DFT results

[DFT-r2SCAN] BaSr4O5 (space group No. 12): mean nearest-neighbour (NN) distance of strontium for a coordination number of 6 = 2.601 angstrom
[DFT-r2SCAN] K2BaSrI6 (space group C2/m): mean nearest-neighbour (NN) distance of strontium for a coordination number of 6 = 3.298 angstrom, mean nearest-neighbour (NN) distance of barium for a coordination number of 6 = 3.441 angstrom
[r2SCAN+rVV10] BaSrGe4P4 (space group No. 10): mean nearest-neighbour (NN) distance of strontium for a coordination number of 6 = 3.072 angstrom, mean nearest-neighbour (NN) distance of barium for a coordination number of 6 = 3.128 angstrom